First-principles data

CrIn2S4 (Imma) / HSE06 / magnetic moment per atom 0.51 Bohr magnetons per atom
SrEuAg2Cu2Ge4 (C222) / PBEsol / magnetic moment per atom 0.67 Bohr magnetons per atom